Computed values

[Fe(C<sub>2</sub>H<sub>3</sub>N<sub>3</sub>)(H<sub>2</sub>O)<sub>5</sub>]²⁺ in aqueous solution, octahedral, quintet, ligand bound by 1 ring N, protonated at ring N; ligand, in any protonation state: 1,2,4-triazole by B3LYP-D4/C-PCM with 12 explicit outer waters -> d<sub>av</sub>(Fe–N_ring) 2.159 Å, average iron–water bond length 2.180 Å, total number of HBs donated to the outer solvating waters 10, count of accepted hydrogen bonds from outer-sphere water 2